optPBE-vdW predicts that an Y atom occupying a Sc lattice site in ScIn3S6 (P21/m) (1 out of 4) (remark: doubtful: it includes the strain energy of another functional's geometry) has a ΔE_sub of -0.95 eV.